Computed values

compound  space group  functional  remark  average electron speed at the Fermi level [10⁵ m/s]
PtTe  #194  r²SCAN  doubtful  6.442
PtCu3  Pm-3m  GGA-PBEsol  doubtful  4.933